formula & symmetry & experiment & functional & result \\
\hline
open-framework Si (Si24) & - & density = 2.163 g/cm³ (Si24); Si (Fd-3m): cohesive energy = 4.63 eV per atom (0 K) & DFT-r2SCAN & density 2.15 g/cm³; energy above competing phases 110 meV/atom; cohesive energy 4.56 eV/atom \\
Ca3Pb2Si3O11 & P3 & - & DFT-r2SCAN & density 4.76 g/cm³; energy above competing phases 16 meV/atom; cohesive energy 5.85 eV/atom \\
CaCl2-type CaBr$_2$ & - & density = 3.35 g/cm³ (298 K), cohesive energy = 3.76 eV per atom (heats of formation) & r²SCAN+rVV10 & density 3.45 g/cm³; energy above competing phases 6 meV/atom; cohesive energy 4.01 eV/atom \\
rhombohedral neodymium copper oxide NdCuO$_3$ & R$\bar{3}$c, No. 167 & - & r²SCAN+U & density 7.58 g/cm³; energy above competing phases 38 meV/atom \\